Calculated properties

NaFe2O4 in P21/m, No. 11
functional: r2SCAN
computed E_gap: 0.00 eV

ordered Cs0.5Rb1.5S in P21/m, No. 11
functional: r²SCAN+rVV10
computed E_gap: 2.72 eV

SrSbI in P4/nmm
functional: r2SCAN
computed E_gap: 0.00 eV

H2Cl2O5 in Cm, No. 8
functional: r²SCAN+D4
computed E_gap: 3.90 eV

ordered KBr0.5Cl0.5 in R-3m, No. 166
functional: HSEsol
computed E_gap: 5.71 eV

AlSCl in P3m1, No. 156
functional: rev-vdW-DF2
computed E_gap: 3.69 eV

CePdSn in Pnma
functional: r2SCAN
computed E_gap: 0.00 eV

LiMnPO4 in Pna21, No. 33
functional: HSE06
computed E_gap: 5.30 eV

ZnP2O6 in Cc, No. 9
functional: DD-r²SCANH with spin-orbit coupling
computed E_gap: 9.59 eV

ErIr2In in P63/mmc
functional: r2SCAN
remark: 4f levels left out
computed E_gap: 0.00 eV

BiMgS2Br in C2/m, No. 12
functional: r2SCAN
computed E_gap: 2.64 eV

GeF2 in P21/c, No. 14
functional: HSE06
computed E_gap: 4.23 eV

CsSnBr2F in Cm, No. 8
functional: HSE06
computed E_gap: 2.26 eV

ZnAl2S4 in R3m, No. 160
functional: HSEsol
computed E_gap: 0.83 eV
experimental value: ZnAl2S4 (layered hexagonal): band gap = 4.36 eV

NaLi2AlF6 in Pc, No. 7
functional: r²SCAN+rVV10
computed E_gap: 9.07 eV

Cs2Li2(O2)(OH)2 in Immm, No. 71
functional: r2SCAN
computed E_gap: 2.84 eV

LiMgCo2H6 in P4/mmm, No. 123
functional: HSE06
computed E_gap: 0.00 eV

cubic KAlO2
functional: DD-r²SCANH
computed E_gap: 6.96 eV

LiPF6 in P-31c, No. 163
functional: HSE06
computed E_gap: 10.72 eV

Tl3OI in R-3, No. 148
functional: HSE06
computed E_gap: 1.24 eV

NaClO4·H2O in Pna21, No. 33, start: r²SCAN
functional: GW (G0W0 from r²SCAN)
computed E_gap: 10.02 eV

B2 CoBe, treated as non-magnetic
functional: PBE
computed E_gap: 0.00 eV

ZrSiTe in P4/nmm, No. 129
functional: HSE06
computed E_gap: 0.00 eV

V2Ni7Si in C2/m
functional: PBE
computed E_gap: 0.00 eV

Li4P2Se6 in C2/m, No. 12
functional: HSE06
computed E_gap: 2.68 eV

KInTe2 in I-4m2, No. 119
functional: HSE06
computed E_gap: 1.37 eV

NbS4 in P-1, No. 2
functional: HSEsol
computed E_gap: 1.48 eV

CoV2S4 in C2/m
functional: r2SCAN
computed E_gap: 0.00 eV

Sr(OH)Br in C2/m, No. 12
functional: r2SCAN
computed E_gap: 5.04 eV

NaSnF3 in R3m, No. 160
functional: r2SCAN
computed E_gap: 4.51 eV

orthorhombic perovskite CuSeO3
functional: r2SCAN
computed E_gap: 1.08 eV
experimental value: CuSeO3 (phase not stated): band gap = 3.9 eV

CsBiF6 in Fm-3m, No. 225
functional: r²SCAN+rVV10
computed E_gap: 4.36 eV